First-principles data

ordered Ac<sub>2</sub>NOBr<sub>0.5</sub>Cl<sub>0.5</sub> (space group Cm, #8) was studied in HSE12 (remark: doubtful: it includes the strain energy of another functional's geometry), where its energy relative to the composition-weighted average of Ac<sub>2</sub>NOCl and Ac<sub>2</sub>NOBr in their P3m1 forms equals 3.382 meV atom⁻¹.